First-principles data

- reduced-density amorphous InGaZnO4 (ρ = 4.75 g cm⁻³), O atom (bonded to 1 In, 1 Ga and 1 Zn; 2.72 Å from the defect) at interstitial H (charge -1; as a hydroxyl; nearest metals Ga at 2.4 Å, Zn at 2.6 Å, In at 2.8 Å, Zn at 3.3 Å and Zn at 3.4 Å): r2SCAN meta-GGA (remark: such values missed their lab check; a learned potential made the glass; metals trap two of the electrons, and in HSE06 such forms are almost never as stable as charge +1; includes a lasting rearrangement of the glass) quadrupole coupling C_Q of ¹⁷O 5.30 MHz, field-gradient asymmetry η 0.63